Calculated properties

According to LAK on r2SCAN geometries, a Zn atom (bonded to 4 O; 2.57 Å from the defect) at an O vacancy holding two H (charge +2; as one H on metal and a hydroxyl; the missing O was bonded to 1 In and 3 Zn; nearest metals Zn at 1.9 Å, In at 1.9 Å, Zn at 2.0 Å, Zn at 3.1 Å and Zn at 3.2 Å) in amorphous InGaZnO4 with a low mass density of 4.75 g cm⁻³ (remark: such values missed their lab check; a learned potential made the glass) has a quadrupole coupling C_Q of ⁶⁷Zn of 20.9 MHz.